First-principles data

With DFT-PBE, we obtain for Au1 Cs2 F6 Pd1 (space group Fm-3m) a volume per atom of 18 Å^3/atom.
With DFT-PBEsol, we obtain for Na1 O2 V1 (space group C2/m) a volume per atom of 10 Å^3/atom.